Computed values

## Pd20Hg3P6 in Fm-3m
DFT (r2SCAN) results
atomic volume: 15.3 Å³ per atom

## Bi₃SbTe₂ in C2/c
hybrid DFT (HSE06) results
theoretical E_g: 0.00 eV

## WNi₃ in Pmmn
DFT (r2SCAN) results
shear modulus μ: 105 GPa
Young's modulus (Y): 280 GPa

## Tl₃AsSe₃ in R3m
DD-r2SCANH with spin-orbit coupling results
theoretical E_g: 1.07 eV
expt.: band gap = 1.3 eV